Computed values

crystal & system & theory & remark & reactive adsorption energy from the gas (negative if exothermic) [eV] \\
\hline
atomic O adsorbed on α-quartz SiO2(0001) with 9.7 geminal silanols per nm² & coverage 0.70 per nm², reacted: O2H (with OH from the surface, on Si) & rev-vdW-DF2//r2SCAN+rVV10 & the same calculation in r2SCAN+rVV10 missed its lab check; other products may be lower & -1.92 \\
GeCl$_4$ adsorption on OH- and H-covered Si(100)-2×1, one OH and one H per dimer, all OH on the same side of the row & coverage 0.85 per nm², reacted: split into GeCl3 (on Si) and Cl (on Si), 1 Ge-Cl bond opened & rev-vdW-DF2//r2SCAN+rVV10 & not checked against measurements; the clean slab may have lower forms; other products may be lower & -1.35 \\